Computed values

Calculations on Mn2C (Pnnm) with r2SCAN meta-GGA yield an ε″ (interband, 0.5 eV) of 20, an ε″ (interband, 0.75 eV) of 16, an ε″ (interband, 1 eV) of 17, an ε″ (interband, 1.25 eV) of 19, an ε″ (interband, 1.5 eV) of 21 and an ε″ (interband, 2 eV) of 18. With r2SCAN meta-GGA, we obtain for Ba2YOsO6 (Fm-3m) a principal EFG component Vzz at the O site of 4.93 ×10²¹ V/m², an O-site field-gradient asymmetry parameter of 0.05, a magnitude of the O quadrupole coupling constant of 3.05 MHz and a frequency of the uppermost O NQR line of 0.916 MHz. With r2SCAN shifted to the HSE06 gap, we obtain for RbSeF5 (Pnma) a static refractive index n(0) of 1.53, a high-frequency dielectric constant of 2.34, a n(589 nm) of 1.54, an optical anisotropy Δn in the long-wavelength limit of 0.104, a birefringence Δn at 589 nm of 0.111 and an Abbe no. of 53. With r2SCAN meta-GGA, we obtain for Ga9In3Zn2 (Immm) an electron occupation of the 3d subshell per zinc atom of 9.9, a centre of gravity of the occupied Zn 3d states with respect to the Fermi energy of -7.86 eV, an electron occupation of the 5s subshell per indium atom of 1.3, a centre of gravity of the occupied In 5s states with respect to the Fermi energy of -4.18 eV, an electron occupation of the 5p subshell per indium atom of 1.5 and a centre of gravity of the occupied In 5p states with respect to the Fermi energy of -4.35 eV. With r2SCAN+rVV10, we obtain for RhF4 (P2_1/c) an average Bader volume of Rh of 10.5 Å3 and an average Bader volume of F of 12.4 Å3. With r2SCAN meta-GGA, we obtain for Hf2CuP (P21/m) a DOS at the Fermi level (SOC included) of 0.51 per eV per atom and a cohesion energy calculated with SO coupling of 5.70 eV atom⁻¹. With r2SCAN+U, we obtain for BaNi(CO3)2 (R-3) an atomic volume of 12.3 Å³ per atom. With r2SCAN meta-GGA, we obtain for AlZr2Ge3 (Amm2) an ε″ (interband, 0.5 eV) of 33, an ε″ (interband, 0.75 eV) of 31, an ε″ (interband, 1 eV) of 30, an ε″ (interband, 1.25 eV) of 24, an ε″ (interband, 1.5 eV) of 23 and an ε″ (interband, 2 eV) of 22. Calculations on V2MgO6 (C2/c) with r2SCAN meta-GGA yield an energy separation between the two highest valence bands of 0.04 eV. With r2SCAN meta-GGA, we obtain for Sr2Pt4AgGe3 (P-4m2) a ΔEf of -0.74 eV atom⁻¹. With r2SCAN meta-GGA, we obtain for Sn4AuBa (Cmcm) a real part of the dielectric function at 633 nm of -5.2 and an optical dielectric constant (imaginary part, 633 nm) of 26. Calculations on Ca3ScRhO6 (R-3c) with r2SCAN meta-GGA yield a bandgap pressure coefficient αP of 13.4 meV/GPa, a calculated band-gap deformation potential dE_g/d ln V of -1.77 eV, a calculated V(∂Eg^dir/∂V) of -2.01 eV and a bulk modulus of 132 GPa. Calculations on Rh3Mg7 (C2/m) with r2SCAN meta-GGA yield an ε″ (interband, 0.5 eV) of 65, an ε″ (interband, 0.75 eV) of 36, an ε″ (interband, 1 eV) of 26, an ε″ (interband, 1.25 eV) of 19, an ε″ (interband, 1.5 eV) of 14 and an ε″ (interband, 2 eV) of 15. Calculations on Sc6Cu16Al7 (Fm-3m) with r2SCAN meta-GGA yield a minimum Cu–Al interatomic distance of 2.43 angstrom and a minimum Sc–Cu interatomic distance of 2.84 angstrom. Calculations on Sn3FeY (Amm2) with r2SCAN meta-GGA yield a mean net atomic charge of Y from Bader analysis of 1.59 e, a mean net atomic charge of Fe from Bader analysis of -0.20 e and a mean net atomic charge of Sn from Bader analysis of -0.46 e. With r2SCAN meta-GGA, we obtain for Cu2Bi5O12 (C2/m) a second-order elastic constant C46 of 2.5 GPa. Calculations on C18H17N3S2 (P2_1) with r2SCAN+rVV10 yield an average electron effective mass of 9.70 m₀. With r2SCAN meta-GGA, we obtain for Ga2Ni3Fe3 (Pmmm) a N_3d(EF) of Fe in states/(eV·Fe atom) of 0.50, a N_3d(EF) of Ni in states/(eV·Ni atom) of 0.44, a N_4s(EF) of Ga in states/(eV·Ga atom) of 0.036 and a N_4p(EF) of Ga in states/(eV·Ga atom) of 0.21. With r2SCAN+rVV10, we obtain for Cs2PaI2Br4 (C2/m) a principal EFG component Vzz at the Cs site of 1.07 ×10²¹ V/m², a Cs-site field-gradient asymmetry parameter of 0.87, a magnitude of the Cs quadrupole coupling constant of 0.089 MHz, a frequency of the uppermost Cs NQR line of 0.018 MHz, a principal EFG component Vzz at the I site of 12.5 ×10²¹ V/m² and an I-site field-gradient asymmetry parameter of 0.43. With HSE06 hybrid DFT, we obtain for Gd3Fe4CmO12 (Pm) a largest magnitude of the magnetisation integrated over one Gd-centred atomic sphere of 6.87 Bohr magnetons, a max abs(mCm) within atomic spheres of 6.40 Bohr magnetons and a largest magnitude of the magnetisation integrated over one Fe-centred atomic sphere of 3.98 Bohr magnetons. With r2SCAN+rVV10, we obtain for ScZnRbBr6 (P312) a minimum Zn–Br interatomic distance of 2.61 angstrom, a minimum Sc–Br interatomic distance of 2.65 angstrom and a minimum Rb–Br interatomic distance of 3.37 angstrom. Calculations on SnZn4Ca5 (P4/mmm) with r2SCAN meta-GGA yield an absorption cross section per particle volume (C_abs/V) for a small sphere immersed in water, 400 to 700 nm of 31 μm²/μm³ and an absorption cross section per particle volume (C_abs/V) for a small sphere immersed in water, 700 to 1350 nm of 6.5 μm²/μm³. Calculations on CuRuSb6 (C2/m) with r2SCAN+rVV10 yield a minimum Ru–Sb interatomic distance of 2.60 angstrom and a minimum Cu–Sb interatomic distance of 2.64 angstrom. Calculations on Fe3Hf2Si (P6_3/mmc) with r2SCAN meta-GGA yield an absorptive part ε2 of the interband dielectric function averaged from 800 to 2500 nm of 41.